compound; symmetry; theory; crystal density [g/cm³]; mean nearest-neighbour distance [angstrom]; lattice parameter along the a axis [angstrom]; length of lattice vector c [angstrom]; Se–neighbour distance averaged over the 4 closest atoms [angstrom]
Cd2OSe; I-42d, no. 122; r²SCAN; 6.103; 2.328; 5.624; 11.01; 2.655